[GGA-PBEsol] Co substituting for Mo at the (112)[1-10] symmetric tilt grain boundary in C11b MoSi2, one solute atom per 0.82 nm² (remark: not checked against measurements): segregation energy at the most stable site, relative to a substitutional site in bulk MoSi₂ (negative = favorable segregation) = -0.70 eV
[r²SCAN] Mo-for-Si substitution at the CSL interface of tetragonal MoSi₂(110) and TiN(111) (N-terminated), antisite defect on an Si site 1.2 Å off the interface plane, 1 antisite per 0.71 nm², 4:9 surface-cell ratio, 0.1° in-plane rotation, TiN under 0.9% and 0.6% strain (remark: not checked against measurements; an idealized interface, with no sites tried inside the TiN): segregation energy relative to a substitutional site in bulk MoSi₂ (negative = favorable segregation) = -2.75 eV
[GGA-PBEsol] B substituting for Si at the coincidence interface of tetragonal MoSi2(110) with β-Si3N4(0001), 1 solute per 0.53 nm², 3:1 surface unit cell match, twist angle 29.9°, Si₃N₄ strain 3.1% and 2.8% (remark: not checked against measurements; an idealized interface, with no sites tried inside the Si3N4; the solute relaxes over 1 Å off that site): segregation energy at the most stable site, relative to a substitutional site in bulk MoSi₂ (negative = favorable segregation) = -0.59 eV
[r²SCAN] S substituting for Mo at the coincidence interface of tetragonal MoSi2(110) with N-terminated wurtzite AlN(000-1), most open Mo site substituted (one solute per 0.71 nm²), 4:9 commensurate cells, misorientation 0.1°, AlN strains -2.8% and -3.1% (remark: not checked against measurements; an idealized interface, with no sites tried inside the AlN; the solute relaxes over 1 Å off that site): segregation energy relative to a substitutional site in bulk MoSi₂ (negative = favorable segregation) = -3.03 eV